Simulation summary

gaseous Ti(SiH3)4⁻, doublet, anion of: tetrakis(silyl)titanium by ωB97X-D3(BJ) → r(Ti-Si) (center to ligand) 2.629 angstrom, narrowest Si–Ti–Si angle 96 deg, largest ∠Si–Ti–Si 116 deg